Calculated properties

Compound & Symmetry & System & Method & Average nearest-neighbor distance [Å] & Slab thickness between the outermost nuclei [Å] & Shortest interatomic distance [Å] \\
\hline
RuCo4 & C2/m, #12 & (001) slab, 10.5 Å thin film & DFT-PBEsol & 2.417 & 9.327 & 2.403 \\
Zn3SSe2 & Cmc2_1, #36 & (100) slab, 11.7 Å thin film & DFT (r2SCAN) & 2.356 & 10.15 & 2.306 \\